Calculated properties

## V2SrBaO7 [C2]
r²SCAN+D3(BJ) results
remark: doubtful: the cell and its end members may not have kept one structure
energy of mixing from Sr2V2O7 and Ba2V2O7 in the C2/m structure: -1.192 meV/atom